Calculated properties

Q: What does r2SCAN+U give for orthorhombic CaMnO₃ (calcium manganite) in Cmcm, #63?
A: The D_calc is 4.60 g/cc and the formation energy ΔEcp relative to the most competing phases is 44 meV atom⁻¹.